Calculated properties

C on Si's site next to interstitial Cr in diamond cubic Si (Fd-3m) (net spin 5 μB at charge +1 and 4 μB at charge 0, in a metastable form at charge 0) was studied in r2SCAN meta-GGA (remark: the pair isn't bound at some charges; such energies were too low in their lab check), where its vertical emission energy for radiative electron capture at charge state +1 equals 0.11 eV, its vertical defect-to-conduction-band transition energy, initial charge 0 equals 0.29 eV, its vertical optical emission energy, defect to valence band, charge 0 before capture equals 0.48 eV and its vertical optical transition energy for hole ionization at q = +1 equals 0.66 eV.

Within HSE06 ΔSCF on r2SCAN+rVV10 geometries, a C atom (bonded to H, 2 C and Hf; one of 5 alike) of intact adsorbed HfCp(NMe2)3 on bare Cu2O(111) surface (adsorbate coverage of 0.81 per nm²) (remark: not checked against measurements; another termination may be more stable; the surface is metastable, as it has a lower form; partly dissociated, with a bond stretched by over 18%; less sure, as electrons probably drifted into a level that the hole pulls down) is found to have a C 1s core-level shift with respect to C bound to H, 2 C and Hf in gas-phase CpHf(NMe2)3 of 0.31 eV.

An O atom (neighbours In at 2.07 Å (which has 5 O), In at 2.13 Å (6 O), In at 2.17 Å (5 O), In at 2.25 Å (5 O)) in amorphous oxide of In and Zn in the atomic ratio 2:1 (no defects, quench #6, broadening = 1 eV, energy calibrated to expt. ZnO peak) was studied in LAK with a full core hole on r2SCAN geometries (remark: not checked against measurements; a learned potential made the glass), where its σ_peak (O K-edge absorption, 1st of 3 peaks) equals 0.97 Mb, its O K-edge absorption cross section at the 2nd of 3 peaks equals 0.76 Mb and its O K-edge XANES peak cross-section (peak 3 of 3) equals 0.41 Mb.

c-CCCH2CH2CCCHCH/Ir(100) was studied in RPBE//rev-vdW-DF2 (remark: the same calculation in rev-vdW-DF2 missed its lab check), where its ΔE_form (ref. CH4(g) and H2(g)) equals 9.72 eV.

An In atom occupying a Si lattice site (In_Si) in tetragonal ZrSiO4 (I4_1/amd) was studied in r2SCAN with HSE06 band edges (remark: this method missed its lab check on levels), where its zero-phonon line for electron capture in charge state 0 equals 5.50 eV, its relaxation energy for electron capture in charge state 0 equals 1.02 eV, its average phonon energy ⟨ħω⟩ for electron trapping at a defect of charge 0 equals 48 meV, its classical activation energy for non-radiative electron capture by a centre of charge 0 equals 4.88 eV and its free-to-bound emission linewidth at room temperature (electron capture in charge state 0) equals 0.61 eV.

Within binary-encounter-Bethe (BEB) theory on G0W0 levels//ωB97X-D3(BJ), gaseous CoF(OH) (name: fluoro(hydroxo)cobalt) (remark: not checked against measurements) is found to have an electron-impact total ionization cross section (TICS) at 100 eV of 6.75 Å², an electron-impact total ionization cross section (TICS) at 200 eV of 6.29 Å², an electron-impact total ionization cross section (TICS) at 500 eV of 4.31 Å² and an electron-impact total ionization cross section (TICS) at 1000 eV of 2.80 Å².

Antisite In on the P sublattice (In_P) in InP (charge -1, spin 1/2, about Cs symmetry, nucleus: In with 3 P at 2.54 to 2.56 Å and 1 In at 2.79 Å, 2.79 Å from the atom with the most spin) was studied in PBEsol on HSE06 geometries (remark: the isotropic part lacks core polarization), where its ¹¹⁵In isotropic hyperfine constant equals 826 MHz and its anisotropic ¹¹⁵In hyperfine interaction constant b (A∥ = a + 2b) equals 87.9 MHz.

a Si dangling bond (backed by three Si) with added H near the interface of HfO2/SiO2 on Si(001) (depth 0.6 Å in the Si, upper (001) face against SiO2, interface 1) was studied in r2SCAN meta-GGA (remark: one site in one model; a lower structure may be missing; the same calculation in HSE06 missed its lab check), where its defect passivation energy with chemical potentials set by H2 molecules (Fermi energy at Si midgap, negative if exothermic) equals -1.12 eV.

Within BEEF-vdW on rev-vdW-DF2 geometries, an ordered monolayer of the thiol C10H5F17S (R-SH → RS* + H*, R = 1H,1H,2H,2H-perfluorodecyl, H* on a surface anion) on clean rutile GeO2(110) (3.74 × 10¹⁴ molecules/cm², 2 per cell) (remark: this kind of calculation missed its lab check; sensitive to the slab's thickness; such changes were mostly too negative) is found to have a work function change upon coating (vacuum level shift, no band bending) of -0.40 eV.

Within B3LYP-D4/C-PCM, the aqueous cleavage of the Si-Si bond of SiF-Si at a corner of a ten-atom cage cut from silicon and capped with H, as on a (111) face (a cluster model of silicon) by water (helped by NH3) (3 further explicit waters, etchant at 1 mol/L, associative path) (remark: this method missed its lab check) is found to have a Gibbs free energy increase at 25 °C between the two points that define the ωB97M-V barrier of 54.6 kJ/mol.

The Pt interstitial (Pt_i) in CdTe was studied in G0W0 from r2SCAN + r2SCAN+rVV10 relaxation energies (remark: a lower state may be missing; spin-orbit coupling matters here, and is left out; less sure for a partly filled d or f shell; not converged with the cell's size; not checked against measurements), where its (+1/0) thermodynamic transition level above the valence band edge equals 0.53 eV.

Within HSE06-D3(BJ), the band of the rock of CH3 bonded to Si (the highest in wavenumber of 3 such; 3 modes per cell) at the reacting site before the step O-SiMe3* + SiCl4 → O-SiCl3* + SiMe3Cl (earlier: SiMe3(NMe2) binds at O-H and loses NMe2 as HNMe2) on α-cristobalite SiO2(101) with a single-silanol density of 4.9 nm⁻² (cell area 1.6 nm²) (remark: such values missed their lab check in r2SCAN+rVV10) is found to have an intensity-weighted centroid of the harmonic frequencies of 862 cm^-1.

Within HSE06 ΔSCF on r2SCAN+rVV10 geometries, a C atom (in C4H10AlO; bonded to 3 H and Al) of reacted AlMe2(OiPr) (split into C4H10AlO (on Ga and O) and CH3 (on Ga)) on pristine β-Ga2O3(010) (adsorbate coverage of 0.73 per nm²) (remark: its lab check passed, but had no case like this; the surface is metastable, as it has a lower form; other products may be lower) is found to have a C 1s core ionization energy (relative to the vacuum level of the surface with no adsorbate, calibrated using one experimental peak) of 288.71 eV.

Within r2SCAN+rVV10, initially unpassivated GaAs(110) with bromine adsorbed to an areal density of 3.0 atoms/nm² (1.35 nm² surface cell) (remark: a rebuilt layer, which a real surface needn't reach; from a provisional projection) is found to have a mean ICOHP for Br-Ga pairs where the added Br binds to 1 Ga of -6.25 eV and a mean bromine–gallium bond order (ICOBI) for added bromine bound to 1 Ga of 0.95.

Within harmonic transition-state theory on rev-vdW-DF2, the reaction (CH3)2NNH2* → N(CH3)2* + NH2* on Ru(0001) precovered with 1.3 dmbd per nm² (1.59 nm² cell, dmbd: 2,3-dimethylbutadiene) (remark: this method missed its lab check on clean surfaces' barriers; may be too fast, as any rise to the separated fragments isn't counted) is found to have a log₁₀ of the forward rate constant kf (s⁻¹) at 200 °C of 10.4, a log₁₀ of the forward rate constant kf (s⁻¹) at 300 °C of 10.9 and a log₁₀ of the forward rate constant kf (s⁻¹) at 400 °C of 11.2.

Within optB88-vdW//rev-vdW-DF2, the dissociation of surface-bound SiIOC(CH3)(CHC(CH3)(O)) into surface-bound acetylacetonate (acac) and SiI on Ni/Si-terminated NiSi(010) (axes b < a < c) (acac: acetylacetonate) (remark: not checked against measurements) is found to have an energy of reaction with all species adsorbed separately of -0.29 eV.

Within transition-state theory on r2SCAN+rVV10, the reaction Ta-O + CH3OH → Ta-OCH3 + H-O of one molecule with one Ta-O bond in Ta2O5 in non-crystalline form (local geometry of one site selected for a low transition state: Ta–O 1.9 Å, Ta–O–Ta 130°, 6 O nearest neighbours at the attacked Ta, 2 Ta at the leaving O) (remark: not checked against measurements; a learned potential made the glass; other bonds change too; the attacked bond doesn't fully break; no tunnelling or back reaction) is found to have a pre-exponential factor including the ZPE term at 25 °C (log10 of the value in s⁻¹) of 14.8, a pre-exponential factor including the ZPE term at 400 °C (log10 of the value in s⁻¹) of 13.8 and a pre-exponential factor including the ZPE term at 900 °C (log10 of the value in s⁻¹) of 13.6.

F on N's site with added H near the interface of Al2O3 on GaN(0001) (Al2O3/GaN interface 1, gallium-polar (0001) orientation of the GaN, 4.7 Å into the GaN) was studied in HSE06 hybrid DFT (remark: one site in one model; its depth differs with its charge; this method missed its lab check), where its one third of the trace of the 69Ga hyperfine tensor A, atom with the most spin, charge state +2 equals 1559.6 MHz.

Within HSE06 ΔSCF on r2SCAN+rVV10 geometries, a surface O atom (bonded to Zn and Ga, and to Si of the adsorbate; 0.5 Å below the adsorbate-free surface's top heavy atom) beside intact adsorbed SiH2(NEt2)2 on amorphous InGaZnO4 surface at a coverage of 6.9 OH per nm² (adsorbate coverage of 0.43 per nm²) (remark: its lab check passed, but had no case like this; one small patch, and a learned potential made the glass; the surface is metastable, as it has a lower form; at best metastable, as a reacted form is lower; a bond of the surface opens) is found to have an O 1s core ionization energy (relative to the vacuum level of the surface with no adsorbate, calibrated using one experimental peak) of 535.38 eV and an O 1s chemical shift referenced to the substrate's own O 1s line of 0.85 eV.

Within HSE06 ΔSCF, an O atom (bonded to 1 H at 1.01 Å, 1 Zn at 1.99 Å and 2 In at 2.21 to 2.29 Å; bonded to the added H; 4.0 Å into the amorphous In3GaZn2O8 from the interface) at interstitial H (charge +1; 3.2 Å into the amorphous In3GaZn2O8 from the interface) in a stack of bilayer of a-HfO2 on top of a-In3GaZn2O8 (remark: atoms' shifts narrowly missed their lab check; one small model of the interface) is found to have an EB − ⟨EB⟩ for O 1s (average taken inside the amorphous In3GaZn2O8 without the defect) of 1.31 eV.

initially bare rutile SnO2(110), after replacing 7.0 O per nm² by 2 F each (1.29 nm² cell) was studied in r2SCAN+rVV10 (remark: a rebuilt layer, which a real surface needn't reach; from a provisional projection; sensitive to the slab's thickness), where its mean ICOHP for F-Sn pairs where the added F binds to 1 Sn equals -6.26 eV and its mean fluorine–tin bond order (ICOBI) for added fluorine bound to 1 Sn equals 0.63.

The B interstitial (B_i) in InAs (BTE-RTA, T = 300 K, q = +1, n_def = 1e20 cm⁻³, carrier-phonon scattering not included) was studied in r2SCAN + T-matrix and Boltzmann transport (remark: this method missed its lab check on dopants that give free carriers; the defect's scattering is probably a little low; the host's gap nearly or wholly closes in this functional), where its frequency below which phonons contribute 50% of κL equals 0.77 THz and its phonon mean-free-path threshold below which 50% of heat conduction occurs equals 280 nm.

a coherent, periodic (001) multilayer of perovskite-phase CaTiO3 and CaHfO3 (1/1 cation-layer stacking, stress-free) was studied in DFT-LDA (remark: not checked against measurements), where its energy measured from the phase-separated perovskites 0.5 CaTiO3 + 0.5 CaHfO3 equals 67.8 meV per formula unit.

Within HSE06-D3//r2SCAN+rVV10, Cl2 adsorbed on hydroxylated monoclinic HfO2(-111), with 2.3 terminal OH, 2.3 bridging OH and 2.3 H2O per nm² (coverage 0.76 per nm², intact) (remark: not checked against measurements) is found to have an energy of adsorption, negative when adsorption is favorable of -0.65 eV.

Within HSE06 hybrid DFT, a F atom occupying an O lattice site next to a Ta atom occupying a Hf lattice site (F_O–Ta_Hf) in ZrHfO4 (Pc) (polar orthorhombic phase, Hf and Zr in alternate (001) planes, charge -1, spin 1/2, on the O site with 2 Hf and 2 Zr at a mean 2.19 Å, about C1 symmetry, nucleus: Zr with 7 O at 2.04 to 2.31 Å, 3.17 Å from the atom with the most spin) (remark: not checked against measurements; this charge is never the stable one) is found to have a ⁹¹Zr quadrupole coupling constant CQ of -25.8 MHz and an EFG asymmetry parameter η of 0.31.

one Si atom on free-standing graphene with a single C vacancy whose 3 rim atoms are replaced by N was studied in RPBE-D3(0) on r2SCAN+rVV10 geometries (remark: r2SCAN+rVV10 missed the one such barrier measured; only between two bound sites, not for getting free; leaving the opening costs more; partly strain, at r2SCAN+rVV10's lattice constant), where its barrier to cross the sheet from the site where it first adsorbs equals 3.77 eV.

Within r2SCAN molecular dynamics, a struck Al lattice atom in cubic AlAs (F-43m) (struck atom coordinated to 4 As, 144 atoms per cell, 0 K, momentum transfer along [0.27 -0.77 1], 48° off the direction to a bonded atom, Al lying 3.9 Å downrange at a lateral offset of 1.0 Å) is found to have a maximum displacement of the primary knock-on atom after a recoil of 6.91 eV of 2.75 angstrom, a maximum displacement of the primary knock-on atom after a recoil of 8.29 eV of 3.15 angstrom, a maximum displacement of the primary knock-on atom after a recoil of 9.95 eV of 3.92 angstrom, a maximum displacement of the primary knock-on atom after a recoil of 10.9 eV of 5.08 angstrom and a maximum displacement of the primary knock-on atom after a recoil of 11.9 eV of 5.25 angstrom.

An ordered monolayer of the amine C4H11N (R-NH2 → RNH2*, R = butyl) on Ta-terminated (0001) face of θ-TaN (5.38 × 10¹⁴ molecules/cm², 2 per cell) was studied in r2SCAN+rVV10 on rev-vdW-DF2 geometries (remark: not checked against measurements; the uncoated surface has a lower, rebuilt form), where its grafting energy per molecule from the vapour onto the ungrafted surface (favourable when negative) equals -1.37 eV.

Within r2SCAN meta-GGA, Ti substituting for Ni at the Σ5 (210)[001] symmetric tilt grain boundary in fluorite NiSi2 (one solute atom per 1.30 nm²) (remark: not checked against measurements; the cut leaves faces that lie above the crystal's plain ones) is found to have a ΔW_sep per solute atom (Rice-Wang), as-cleaved solute site, negative for embrittlement of 0.29 eV, a ΔW_sep (solute at its as-cleaved surface site) of 0.04 J m-2 and a free-surface segregation energy from its most stable form, off the lattice sites beside an empty Ni site, in bulk NiSi2 (negative if bound) (solute left where the cleavage finds it) of -1.75 eV.

A Si atom occupying an Al lattice site next to a vacancy on the N sublattice (Si_Al–V_N) in AlN (charge -3, spin 1/2, about Cs symmetry, nucleus: N with 4 Al at 1.80 to 2.17 Å, 2.97 Å from the atom with the most spin) was studied in DD-PBE0 on HSE06 geometries, where its ¹⁴N isotropic hyperfine coupling constant equals 6.90 MHz, its dipolar hyperfine coupling T of ¹⁴N (A∥ = A_iso + 2T) equals 1.42 MHz, its ¹⁴N nuclear quadrupole coupling constant equals -0.44 MHz and its spin-up minus spin-down electron count in the atom's Voronoi cell equals 0.029 electrons.

Within HSE06+rVV10 on r2SCAN+rVV10 geometries, one Ti adatom on freestanding perfect 1H-WSe2 monolayer with the in-plane lattice expanded by 4% biaxially (remark: not checked against measurements; may not be converged; a trap on the path costs more to leave; assumes that the spin changes freely) is found to have an activation energy for penetration of the sheet from the site where it lands of 0.48 eV.

Within PBEsol on r2SCAN+rVV10 geometries, a rutile cell of 16 TiO2 formula units with substitution of 1 P for Ti and 1 N for O (stress-free Cm structure, most stable atomic arrangement found, ideal rutile cell setting (a ≤ b)) (remark: not checked against measurements; the rutile cell is partly reconstructed; the rutile cell can't hold a distortion that may lower it) is found to have a mean Born effective charge Z*aa of O of -2.77 e, an average Born effective charge of O along the b axis of -2.84 e, an average c-axis Born charge of oxygen of -3.44 e, a mean Born effective charge Z*aa of N of -3.82 e, an average Born effective charge of N along the b axis of -1.46 e and an average c-axis Born charge of nitrogen of -3.64 e.